{"compound": "Ti4Co2Zn5", "space_group": "P2/m", "method": "r2SCAN", "V/N [Å³/atom]": 14.6}
{"compound": "BaCa2WN4", "space_group": "Pbca", "method": "r2SCAN", "V/N [Å³/atom]": 17.5}
{"compound": "V10Mo", "space_group": "C2/m", "method": "r2SCAN", "V/N [Å³/atom]": 13.6}
{"compound": "Ag2AuGaF6", "space_group": "C2/m", "method": "r2SCAN", "V/N [Å³/atom]": 14.0}